Calculated properties

Calculations on cubic DyAgCu4 in F-43m (same cell size and shape as UAgCu4) with DFT-PBEsol yield a near-Fermi-level density of states (DOS, window half-width ≈ 0.2 eV) of 1.448 states/eV per atom, a spin polarisation near the Fermi level of -60.88 % and a maximum local spin moment of 4.766 μB.
Calculations on orthorhombic LaPdPb2 in Cmcm with PET-OMAD-S (machine-learned potential) yield a lowest Γ-point phonon frequency excluding acoustic modes (imaginary reported as negative) of -53.28 1/cm.